Simulation summary

## AlSiP [P3m1]
HSE06 hybrid DFT results
E_form: -0.43 eV/atom